Calculations on a (11$\bar{2}$0) slab of yttrium aluminum nitride Y$_{3}$AlN$_{4}$ (#166) (8.3 Å thin film) with r2SCAN yield an electron affinity of 2.10 eV.